* ordered Sc0.25Ga0.75N in Cm, No. 8: ensemble Monte Carlo (on r2SCAN's valleys corrected by HSE06) electron v_avg from x = 0 to 50 nm under an applied field of 300 kV/cm 3.53 10⁷ cm/s, electron drift velocity at 300 kV/cm 1.95 10⁷ cm/s
* gallium aluminum nitride GaAl2N3 in Cmc2_1, No. 36, bands: hse06, direction: fastest, kelvin: 300, field: 300, length: 50: ensemble Monte Carlo (on r2SCAN's valleys corrected by HSE06) electron v_avg from x = 0 to 50 nm under an applied field of 300 kV/cm 2.51 10⁷ cm/s, electron drift mobility in the field direction from Monte Carlo simulation 1100 cm²/(V s)
* hafnium tin oxide HfSnO4 in Pmma, No. 51, bands: hse06, direction: fastest, kelvin: 300, field: 300, length: 50, deformation: 0.5: ensemble Monte Carlo (on r2SCAN's valleys corrected by HSE06, with an input set by hand) (remark: with an input chosen by hand) electron v_avg from x = 0 to 50 nm under an applied field of 300 kV/cm 1.69 10⁷ cm/s, electron drift mobility in the field direction from Monte Carlo simulation 210 cm²/(V s)
* CaZn2N2 in P-3m1: ensemble Monte Carlo (on r2SCAN's valleys corrected by HSE06) electron v_avg from x = 0 to 50 nm under an applied field of 300 kV/cm 3.49 10⁷ cm/s, electron drift velocity at 300 kV/cm 1.57 10⁷ cm/s